InMn3C (space group #221) by r2SCAN meta-GGA (remark: the magnetic order is undecided) => maximum on-site magnetic moment 3.19 Bohr magnetons, saturation magnetic polarisation J_s 0.00 T, abs((N_↑ − N_↓)/(N_↑ + N_↓)) at E_F 0.00 %, E(lowest non-FM order) − E(FM) -1 meV per magnetic atom